Simulation summary

DFT (r2SCAN) predicts that Pt15HfSe16 (space group Fmm2) has a modulus of rigidity of 19 GPa and an E-modulus of 55 GPa. DFT (r2SCAN) gives Lu8NiGe3O20 (space group P1) a modulus of rigidity of 53 GPa and an E-modulus of 130 GPa. r2SCAN+U predicts that Li6MnCl8 (space group Fm-3m) has a modulus of rigidity of 20 GPa and an E-modulus of 49 GPa. DFT (r2SCAN) gives ordered Hf0.5Zr0.5Rh (space group Fm-3m) a modulus of rigidity of 22 GPa and an E-modulus of 64 GPa. DFT (r2SCAN) predicts that TiTa4B6 (space group Cmmm) has a modulus of rigidity of 235 GPa and an E-modulus of 556 GPa. DFT (r2SCAN) predicts that TaW3B4 (space group Pmm2) has a modulus of rigidity of 210 GPa and an E-modulus of 523 GPa. DFT (r2SCAN) gives AcNi2Ge (space group Pnma) a modulus of rigidity of 35 GPa and an E-modulus of 93 GPa. DFT (r2SCAN) gives Ti15IrS32 (space group R3m) a modulus of rigidity of 30 GPa and an E-modulus of 76 GPa. DFT (r2SCAN) gives Ta2Se (space group C2/m) a modulus of rigidity of 69 GPa and an E-modulus of 179 GPa. DFT (r2SCAN) predicts that Lu12MnTa3O28 (space group C2) has a modulus of rigidity of 84 GPa and an E-modulus of 213 GPa. DFT (r2SCAN) predicts that NaCl-type yttrium arsenide has a modulus of rigidity of 57 GPa and an E-modulus of 140 GPa. DFT (r2SCAN) gives Li3Pd3Be2 (space group P4mm) a modulus of rigidity of 30 GPa and an E-modulus of 74 GPa. r2SCAN+rVV10 predicts that CrOF (space group Pmmn) has a modulus of rigidity of 62 GPa and an E-modulus of 148 GPa. DFT (r2SCAN) gives Cu7Ge3 (space group C2/m) a modulus of rigidity of 36 GPa and an E-modulus of 99 GPa. r2SCAN+rVV10 predicts that Li2CdCl4 (space group Imma) has a modulus of rigidity of 13 GPa and an E-modulus of 34 GPa. DFT (r2SCAN) predicts that La3Cu3Zn (space group Cmcm) has a modulus of rigidity of 12 GPa and an E-modulus of 33 GPa. r2SCAN+rVV10 gives CdZrBr6 (space group P-31c) a modulus of rigidity of 8 GPa and an E-modulus of 21 GPa. r2SCAN+U gives Sc3MoO6 (space group Ia-3) a modulus of rigidity of 78 GPa and an E-modulus of 205 GPa. DFT (PBEsol) gives Ti8GaC4 (space group I4/m) a modulus of rigidity of 68 GPa and an E-modulus of 178 GPa. r2SCAN+rVV10 predicts that NiIn15Sb8P8 (space group C2) has a modulus of rigidity of 22 GPa and an E-modulus of 59 GPa. r2SCAN+rVV10 predicts that LiBaMg11 (space group C2/m) has a modulus of rigidity of 20 GPa and an E-modulus of 50 GPa. DFT (r2SCAN) predicts that AgCu4Hg8Ga3S16 (space group I-4) has a modulus of rigidity of 20 GPa and an E-modulus of 55 GPa. DFT (r2SCAN) gives Ce2NiN3 (space group Immm) a modulus of rigidity of 97 GPa and an E-modulus of 249 GPa. DFT (r2SCAN) gives CaMg4Ga2 (space group P4_2/mnm) a modulus of rigidity of 17 GPa and an E-modulus of 46 GPa.